Computed values

crystal & system & method & remark & result \\
\hline
fluorine-covered α-cristobalite SiO2(101) at 4.9 F atoms/nm² & etch step (*O)SiF3 + HF(g) → *OH + SiF4(g) (HF breaking the last Si-O back bond; once the site has reacted with 2 HF), 1.63 nm² cell & transition-state theory on rev-vdW-DF2//r²SCAN+rVV10 & r2SCAN+rVV10 missed its lab check on barriers & log10 of the rate of crossing the barrier in s⁻¹ (from the gas at 1 Torr, per free site, 25 °C) -12.2; log10 of the rate of crossing the barrier in s⁻¹ (from the gas at 1 Torr, per free site, 250 °C) -6.1; log10 of the rate of crossing the barrier in s⁻¹ (from the gas at 1 Torr, per free site, 600 °C) -2.8; log10 of the rate constant of crossing the barrier in s⁻¹ (from the adsorbed state, 25 °C) -7.1; log10 of the rate constant of crossing the barrier in s⁻¹ (from the adsorbed state, 250 °C) 1.0; log10 of the rate constant of crossing the barrier in s⁻¹ (from the adsorbed state, 600 °C) 5.3 \\
Si(001)-(2×1):Cl & reaction PH3(g) + Cl* → PH2* + HCl(g) (exchange with a surface group; the two bonds swap partners) at a surface Ge atom next to Ge, 2.36 nm² cell & transition-state theory on RPBE//r²SCAN+rVV10 & not checked against measurements & log10 of the rate of crossing the barrier in s⁻¹ (from the gas at 1 Torr, per free site, 400 °C) -9.0; log10 of the rate of crossing the barrier in s⁻¹ (from the gas at 1 Torr, per free site, 600 °C) -6.3; log10 of the rate of crossing the barrier in s⁻¹ (from the gas at 1 Torr, per free site, 800 °C) -4.6; log10 of the rate of crossing the barrier in s⁻¹ (from the gas at 1 Torr, per free site, 1000 °C) -3.4 \\
Si(111), with one H on each top Si atom & etch step (*Si)GeH2F + HCl(g) → *SiH + GeH2ClF(g) (HCl breaking the last Ge-Si back bond), 1.15 nm² cell & transition-state theory on HSE06-D3(BJ)//r²SCAN+rVV10 with a ωB97M-V cluster correction & r2SCAN+rVV10 missed its lab check on barriers & log10 of the rate of crossing the barrier in s⁻¹ (from the gas at 1 Torr, per free site, 25 °C) -22.3; log10 of the rate of crossing the barrier in s⁻¹ (from the gas at 1 Torr, per free site, 250 °C) -11.8; log10 of the rate of crossing the barrier in s⁻¹ (from the gas at 1 Torr, per free site, 600 °C) -6.1; log10 of the rate constant of crossing the barrier in s⁻¹ (from the adsorbed state, 25 °C) -17.3; log10 of the rate constant of crossing the barrier in s⁻¹ (from the adsorbed state, 250 °C) -4.9; log10 of the rate constant of crossing the barrier in s⁻¹ (from the adsorbed state, 600 °C) 1.7 \\